Computed values

According to MACE-MPA-0+D3(BJ) (machine-learned potential), a neutral missing Al atom (site 1 of 4) in Al2In2AsSb3 (space group Pm) (32-atom simulation cell, with respect to the elemental phases) has a formation energy of 1.39 eV.